When the (11-20) surface of As2MgO6 [No. 162] (slab thickness = 9.6 Å) is calculated with SCAN+rVV10 (remark: doubtful: it includes the strain energy of another functional's geometry), the surface formation energy is 1.6 J m-2.